First-principles data

Calculations on the Ba₂SeTe (1 1 0) surface in No. 123 (film thickness 13.5 Å) with r2SCAN meta-GGA yield a CBM depth below vacuum of 2.37 eV.
Calculations on the Na₄CdAs₂ (11-20) surface in No. 166 (film thickness 5.1 Å) with HSE06 hybrid DFT yield a CBM depth below vacuum of 2.28 eV.
Calculations on the (001) surface of pyrite-type GeN2 in Pa-3 (9.4 Å film) with r2SCAN meta-GGA yield a CBM depth below vacuum of 3.65 eV.
With DFT (PBEsol), we obtain for a Br dopant on an O site (site 1 of 3) in a sheet of arsenic dioxide (1/16 substitution) (remark: doubtful) a CBM depth below vacuum of 5.92 eV.
With DFT (PBEsol), we obtain for the (110) surface of YbVO4 in I41/amd (4.9 Å film) a CBM depth below vacuum of 7.17 eV.
With TM, we obtain for a Se dopant on a Cl site in a sheet of InAlCl₆ (1/24 substitution) (remark: doubtful) a CBM depth below vacuum of 6.19 eV.
With optPBE-vdW, we obtain for the BaCa₃Ge₂ (1 1 0) surface in No. 26 (film thickness 8.6 Å) a CBM depth below vacuum of 2.56 eV.
With r²SCAN+D4, we obtain for the Rb₂HgO₂ (1 1 0) surface in No. 139 (film thickness 5.8 Å) a CBM depth below vacuum of 1.19 eV.
With DFT (PBEsol), we obtain for the Cs₂TlSb (1 0 0) surface in No. 44 (film thickness 13.8 Å) a CBM depth below vacuum of 1.70 eV.
With vdW-DF3-opt2, we obtain for a film, in (11-20) orientation, of ScTlGeCl₆ (film thickness ~10 Å, plane indexed on the ordered lattice, Br replacing the outermost Cl atoms) a CBM depth below vacuum of 3.87 eV.
Calculations on the β-lead(IV) oxide (0 0 1) surface (film thickness 6.8 Å) with r2SCAN meta-GGA yield a CBM depth below vacuum of 6.72 eV.
With r2SCAN meta-GGA, we obtain for the Cd₂HgTe₃ (0 1 0) surface in No. 44 (film thickness 6.9 Å) a CBM depth below vacuum of 3.72 eV.
With TASK, we obtain for the ScAsSe (0 0 1) surface in No. 62 (film thickness 13.6 Å) a CBM depth below vacuum of 4.13 eV.
Calculations on the Al₂SSe₂ (1 0 0) surface in No. 44 (film thickness 11.4 Å) with rMS-RPBEl yield a CBM depth below vacuum of 3.54 eV.
Calculations on the RaCd₂As₂ (11-20) surface in No. 164 (film thickness 9.1 Å) with r2SCAN meta-GGA yield a CBM depth below vacuum of 3.15 eV.
Calculations on the (001) surface of RbCdGeAs2 in P-1 (12.2 Å film) with DFT-LDA yield a CBM depth below vacuum of 3.30 eV.
With DFT-LDA, we obtain for the gallium niobate (0 1 0) surface in No. 30 (film thickness 9.3 Å) a CBM depth below vacuum of 5.74 eV.
Calculations on the Cd₄ZnS₅ (1 0 0) surface in No. 44 (film thickness 8.1 Å) with r2SCAN meta-GGA yield a CBM depth below vacuum of 4.06 eV.
With HISS, we obtain for the potassium fluorogermanate (1 1 0) surface in No. 225 (film thickness 5.8 Å) a CBM depth below vacuum of 1.35 eV.
With HSE06 hybrid DFT, we obtain for the Y₄CSn₂ (1 0 0) surface in No. 139 (film thickness 4.7 Å) a CBM depth below vacuum of 2.61 eV.
With PBEsol+D3(BJ), we obtain for the (001) surface of LiO2 in Pa-3 (9.6 Å film) a CBM depth below vacuum of 4.65 eV.
With BEEF-vdW, we obtain for the In₃N₂P (1 0 0) surface in No. 44 (film thickness 3.7 Å) a CBM depth below vacuum of 4.18 eV.
With mBEEF, we obtain for a nanosheet of vanadia in No. 12 (2 ML) a CBM depth below vacuum of 7.00 eV. In the lab, V2O5 (Pmmn) shows an electron affinity of 6.46 eV.
With HLE17, we obtain for the Ag₂B₂SSe₃ (1 0 0) surface in No. 5 (film thickness 13.5 Å) a CBM depth below vacuum of 4.70 eV.